We ran r2SCAN meta-GGA on hexagonal TlNi3S3 (space group P6_3/m) and found that its modulus of elasticity in shear is 12 GPa and its Young's modulus of elasticity is 33 GPa. We ran r2SCAN meta-GGA on cubic Y3BBr3 (space group I4_132) and found that its modulus of elasticity in shear is 32 GPa and its Young's modulus of elasticity is 79 GPa. When tetragonal GdPd2Si2 (space group I4/mmm) is calculated with r2SCAN meta-GGA, the modulus of elasticity in shear is 60 GPa and the Young's modulus of elasticity is 158 GPa. We ran r2SCAN meta-GGA on Tl2MgSiTe4 (space group I-42m) and found that its modulus of elasticity in shear is 12 GPa and its Young's modulus of elasticity is 30 GPa. When tetragonal Sr4CdO5 (space group I4/m) is calculated with r2SCAN meta-GGA, the modulus of elasticity in shear is 54 GPa and the Young's modulus of elasticity is 137 GPa. We ran r2SCAN meta-GGA on Sc4Ag3In (space group R-3m) and found that its modulus of elasticity in shear is 33 GPa and its Young's modulus of elasticity is 87 GPa. When monoclinic CuPdSe2 (space group C2/m) is calculated with r2SCAN meta-GGA, the modulus of elasticity in shear is 23 GPa and the Young's modulus of elasticity is 62 GPa. We ran r2SCAN meta-GGA on ZrTaSi (space group Pnma) and found that its modulus of elasticity in shear is 100 GPa and its Young's modulus of elasticity is 250 GPa. We ran r2SCAN meta-GGA on L12 DyAl3 and found that its modulus of elasticity in shear is 73 GPa and its Young's modulus of elasticity is 169 GPa. When cubic Y4Ge3 (space group I-43d) is calculated with r2SCAN meta-GGA, the modulus of elasticity in shear is 46 GPa and the Young's modulus of elasticity is 114 GPa. We ran r²SCAN+rVV10 on orthorhombic HgCdOSe (space group Pca2_1) and found that its modulus of elasticity in shear is 13 GPa and its Young's modulus of elasticity is 36 GPa. When orthorhombic Sr3Pt3Zn2 (space group Cmcm) is calculated with r2SCAN meta-GGA, the modulus of elasticity in shear is 28 GPa and the Young's modulus of elasticity is 74 GPa.